Calculated properties

## ordered Hf0.75Ti0.25SSe (#164)
rev-vdW-DF2 results
theoretical E_gap (HOMO-LUMO): 0.000 eV

## ordered Ga0.5Al0.5P0.5Sb0.5 (#156), Al_Ga^× center (site 3 of 3), supercell of 48 atoms
sX-LDA results
theoretical E_gap (HOMO-LUMO): 0.000 eV

## In3Te8Y3Zr (#166)
SG4 results
theoretical E_gap (HOMO-LUMO): 0.000 eV

## ordered Sn0.125Ge0.4375Si0.4375 (#6)
DFT (PBEsol) results
theoretical E_gap (HOMO-LUMO): 0.000 eV

## PdSiTi (#62)
hybrid DFT (HSE06) results
theoretical E_gap (HOMO-LUMO): 0.055 eV

## α-Cs2CdI4 (P21/m), neutral I vacancy (4-fold site), 28-atom cell
DD-r2SCANH results
theoretical E_gap (HOMO-LUMO): 2.697 eV
total spin magnetic moment of the cell: 1 μB
maximum local spin moment: 0.239 μB

## lithium cuprate (Li2CuO2) (#12), Se_O center, 1/12 substitution
hybrid DFT (HSE06) results
theoretical E_gap (HOMO-LUMO): 1.975 eV
total spin magnetic moment of the cell: 6 μB
maximum local spin moment: 0.717 μB

## BaCoO8Se2 (#148), S_O center (4-fold site), 1/24 substitution
DFT (PBEsol) results
theoretical E_gap (HOMO-LUMO): 0.377 eV

## AgGaHg2Se4 (#121)
BEEF-vdW results
theoretical E_gap (HOMO-LUMO): 0.079 eV

## β-iron disilicide, Cl_Si center (site 1 of 2), 1/16 substitution
DFT-LDA results
remark: doubtful: the moment doesn't fit the electron count, so bands are partly filled on this k-mesh
theoretical E_gap (HOMO-LUMO): 0.000 eV

## Ge2Si5Sn5 (#1), Tl_Sn center (site 1 of 5), 1/10 substitution
hybrid DFT (HSE06) results
theoretical E_gap (HOMO-LUMO): 0.000 eV

## CoGe6Mg7O21 (#2), two dopants in close proximity
r2SCANh results
theoretical E_gap (HOMO-LUMO): 2.453 eV
total spin magnetic moment of the cell: 2 μB
maximum local spin moment: 0.884 μB

## Ba2LaO6Ru (#2), Cs_Ba center, 1/6 substitution
hybrid DFT (HSE06) results
remark: not the ground state
theoretical E_gap (HOMO-LUMO): 0.531 eV
total spin magnetic moment of the cell: 8 μB
maximum local spin moment: 1.863 μB

## As7GaIn6 (#119)
optB88-vdW results
theoretical E_gap (HOMO-LUMO): 0.000 eV

## TiSn3S6Se2 (P-3m1), neutral S vacancy (site 3 of 3), 36-atom cell
HSE06+D3(BJ) results
theoretical E_gap (HOMO-LUMO): 0.274 eV
total spin magnetic moment of the cell: 2 μB
maximum local spin moment: 0.608 μB

## Cu2ZnGeTe4 (I-42m), Sn substituting for Ge, 1 in 4
DFT (PBEsol) results
theoretical E_gap (HOMO-LUMO): 0.000 eV

## As2Te (#164), v_Te^× center (6-fold site), supercell of 63 atoms
rVV10 results
theoretical E_gap (HOMO-LUMO): 0.000 eV

## MnO6Pt3 (#65), v_O^× center (4-fold site), supercell of 30 atoms
DFT (r2SCAN) results
remark: not the ground state
theoretical E_gap (HOMO-LUMO): 0.000 eV

## barium hexaboride (BaB6) (#221), B_i^× center, supercell of 28 atoms
DFT (PBEsol) results
theoretical E_gap (HOMO-LUMO): 0.000 eV

## ordered In0.8Al0.2As0.2Sb0.8 (#1)
DFT (r2SCAN) results
theoretical E_gap (HOMO-LUMO): 0.200 eV
theoretical largest spacing between adjacent energy levels near the Fermi level: 0.200 eV

## In4Ga3P2As5 (R3m), neutral P interstitial, 42-atom cell
DFT (PBEsol) results
remark: doubtful: the moment doesn't fit the electron count, so bands are partly filled on this k-mesh
theoretical E_gap (HOMO-LUMO): 0.000 eV

## TiAl2Cl8 (C2/c), neutral Al vacancy, 44-atom cell
HSE06+D3(BJ) results
theoretical E_gap (HOMO-LUMO): 1.347 eV
total spin magnetic moment of the cell: 5 μB
maximum local spin moment: 1.639 μB

## Mg2Ge3O8 (P63mc), Cu substituting for Mg (4-fold site), 1 in 4
hybrid DFT (HSE06) results
theoretical E_gap (HOMO-LUMO): 2.791 eV
total spin magnetic moment of the cell: 1 μB
maximum local spin moment: 0.811 μB

## As2Ga7P3Sb2 (#1), v_Sb^× center (site 2 of 2), supercell of 28 atoms
DFT (r2SCAN) results
theoretical E_gap (HOMO-LUMO): 0.000 eV

## Ca5S6Sr (#12), As_S center (site 2 of 2), 1/24 substitution
DD-r2SCANH results
theoretical E_gap (HOMO-LUMO): 1.972 eV
total spin magnetic moment of the cell: 1 μB
maximum local spin moment: 0.577 μB

## InSiTe3 (P-31m), Bi substituting for Si, 8.33% Bi
HSE06+D3(BJ) results
theoretical E_gap (HOMO-LUMO): 0.000 eV

## La2Y2Lu2O9 (P-3m1), Hf substituting for Y, 1 in 6
hybrid DFT (HSE06) results
theoretical E_gap (HOMO-LUMO): 1.187 eV
maximum local spin moment: 0.051 μB

## CrF6LiSr (#149), Cr_i^× center, supercell of 27 atoms
DD-RSH-CAM results
theoretical E_gap (HOMO-LUMO): 5.749 eV
total spin magnetic moment of the cell: 15 μB
maximum local spin moment: 3.771 μB

## rubidium hexaiodopalladate (Rb2PdI6) (#225), Ba_Rb center, 1/8 substitution
DFT (r2SCAN) results
theoretical E_gap (HOMO-LUMO): 0.000 eV

## delafossite copper indium oxide, Ru_In center, 1/7 substitution
vdW-DF-cx results
theoretical E_gap (HOMO-LUMO): 0.000 eV

## scheelite-type LuVO4 (I41/a), Pt substituting for V, 1 in 4
HISS results
theoretical E_gap (HOMO-LUMO): 1.965 eV
total spin magnetic moment of the cell: 1 μB
maximum local spin moment: 0.419 μB

## beta-molybdenum disilicide (#180), Al_Mo center, 1/9 substitution
DFT (PBEsol) results
theoretical E_gap (HOMO-LUMO): 0.000 eV